Simulation summary

When cubic ordered Be$_3$Cd$_{0.5}$Hg$_{0.5}$Te$_4$ (F$\bar{4}$3m) is calculated with MACE-MPA-0 (machine-learned potential), the isotropic aggregate V$_P$ is 4.292 km/s, the transverse elastic wave velocity in the polycrystal is 2.353 km/s and the Θ$_D$ (elastic) is 263.6 K.
When cubic AgNi$_4$Sn (F$\bar{4}$3m) is calculated with SevenNet-l3i5 (machine-learned potential), the isotropic aggregate V$_P$ is 4.900 km/s, the transverse elastic wave velocity in the polycrystal is 2.147 km/s and the Θ$_D$ (elastic) is 302.4 K.
We ran r²SCAN on orthorhombic VRu (Imma) and found that its isotropic aggregate V$_P$ is 6.697 km/s, its transverse elastic wave velocity in the polycrystal is 3.546 km/s and its Θ$_D$ (elastic) is 497.3 K.
When antiperovskite Sr3SnO (Pm-3m) is calculated with r²SCAN, the isotropic aggregate V$_P$ is 4.582 km/s, the transverse elastic wave velocity in the polycrystal is 2.862 km/s and the Θ$_D$ (elastic) is 311.5 K.
When cubic Hf$_3$TaC$_4$ (Pm$\bar{3}$m) is calculated with PET-MAD-S 1.6 (machine-learned potential), the isotropic aggregate V$_P$ is 5.933 km/s, the transverse elastic wave velocity in the polycrystal is 3.598 km/s and the Θ$_D$ (elastic) is 516.0 K.
When cubic LiBaSrO$_6$At (F$\bar{4}$3m) is calculated with PET-MAD-S 1.6 (machine-learned potential), the isotropic aggregate V$_P$ is 5.145 km/s, the transverse elastic wave velocity in the polycrystal is 3.136 km/s and the Θ$_D$ (elastic) is 429.9 K.
We ran PET-OMat-S (machine-learned potential) on Au2Ge (Fm-3m) (on the lattice of Au2Si) and found that its isotropic aggregate V$_P$ is 3.695 km/s, its transverse elastic wave velocity in the polycrystal is 1.526 km/s and its Θ$_D$ (elastic) is 194.5 K.
When cubic SrMoSe$_3$ (Pm$\bar{3}$m) is calculated with PET-MAD-S 1.6 (machine-learned potential), the isotropic aggregate V$_P$ is 4.083 km/s, the transverse elastic wave velocity in the polycrystal is 1.890 km/s and the Θ$_D$ (elastic) is 217.4 K.
When hexagonal ScPdGa (P$\bar{6}$m2) is calculated with PBEsol, the isotropic aggregate V$_P$ is 4.836 km/s, the transverse elastic wave velocity in the polycrystal is 2.417 km/s and the Θ$_D$ (elastic) is 314.5 K.
We ran MACE-MPA-0 (machine-learned potential) on cubic YAuCu$_4$ (F$\bar{4}$3m) and found that its isotropic aggregate V$_P$ is 4.135 km/s, its transverse elastic wave velocity in the polycrystal is 2.120 km/s and its Θ$_D$ (elastic) is 285.1 K.
When Y3TiN (Pm-3m) is calculated with PET-OMat-S (machine-learned potential), the isotropic aggregate V$_P$ is 5.160 km/s, the transverse elastic wave velocity in the polycrystal is 2.953 km/s and the Θ$_D$ (elastic) is 345.8 K.
We ran PBEsol on tetragonal GdCr$_2$Ge$_2$ (I4/mmm) and found that its isotropic aggregate V$_P$ is 4.403 km/s, its transverse elastic wave velocity in the polycrystal is 2.117 km/s and its Θ$_D$ (elastic) is 276.1 K.
We ran PET-MAD-S 1.6 (machine-learned potential) on cubic RhIn$_2$ (Fm$\bar{3}$m) and found that its isotropic aggregate V$_P$ is 3.915 km/s, its transverse elastic wave velocity in the polycrystal is 1.644 km/s and its Θ$_D$ (elastic) is 200.3 K.
We ran PBEsol on tetragonal PuAl (P4/mmm) and found that its isotropic aggregate V$_P$ is 3.287 km/s, its transverse elastic wave velocity in the polycrystal is 2.055 km/s and its Θ$_D$ (elastic) is 248.8 K.
We ran PET-OMAD-S (machine-learned potential) on cubic Sr$_2$CoNbO$_6$ (Fm$\bar{3}$m) and found that its isotropic aggregate V$_P$ is 7.228 km/s, its transverse elastic wave velocity in the polycrystal is 4.127 km/s and its Θ$_D$ (elastic) is 605.0 K.
When tetragonal Ti$_2$PtSiGe (I4/m) is calculated with PBEsol, the isotropic aggregate V$_P$ is 5.849 km/s, the transverse elastic wave velocity in the polycrystal is 3.272 km/s and the Θ$_D$ (elastic) is 440.2 K.
We ran MACE-MPA-0 (machine-learned potential) on cubic ordered BaMo$_{0.5}$W$_{0.5}$O$_3$ (Fm$\bar{3}$m) and found that its isotropic aggregate V$_P$ is 5.287 km/s, its transverse elastic wave velocity in the polycrystal is 2.602 km/s and its Θ$_D$ (elastic) is 356.8 K.
We ran PBEsol on orthorhombic CrCo$_3$ (Pmmn) (remark: doubtful) and found that its isotropic aggregate V$_P$ is 7.062 km/s, its transverse elastic wave velocity in the polycrystal is 4.020 km/s and its Θ$_D$ (elastic) is 613.7 K.
When cubic Zr$_6$GeSb (Pm$\bar{3}$) is calculated with MACE-MPA-0 (machine-learned potential), the isotropic aggregate V$_P$ is 4.934 km/s, the transverse elastic wave velocity in the polycrystal is 2.700 km/s and the Θ$_D$ (elastic) is 326.0 K.
We ran r²SCAN on trigonal Fe$_2$Ga (P$\bar{3}$m1) and found that its isotropic aggregate V$_P$ is 5.568 km/s, its transverse elastic wave velocity in the polycrystal is 2.928 km/s and its Θ$_D$ (elastic) is 421.3 K.
We ran PET-MAD-S 1.6 (machine-learned potential) on cubic Y$_2$AuCu (Fm$\bar{3}$m) and found that its isotropic aggregate V$_P$ is 3.829 km/s, its transverse elastic wave velocity in the polycrystal is 1.944 km/s and its Θ$_D$ (elastic) is 231.3 K.
We ran PET-OMat-S (machine-learned potential) on NaCl-type CeS and found that its isotropic aggregate V$_P$ is 4.542 km/s, its transverse elastic wave velocity in the polycrystal is 2.569 km/s and its Θ$_D$ (elastic) is 298.7 K.
When FeCoPt (Pnma) (on the lattice of FeCoNi) is calculated with PBEsol, the isotropic aggregate V$_P$ is 6.003 km/s, the transverse elastic wave velocity in the polycrystal is 2.915 km/s and the Θ$_D$ (elastic) is 443.4 K.
We ran PBEsol on Ti6Al2O (Fm-3m) (on the lattice of Ti6In2O) and found that its isotropic aggregate V$_P$ is 6.635 km/s, its transverse elastic wave velocity in the polycrystal is 3.658 km/s and its Θ$_D$ (elastic) is 485.3 K.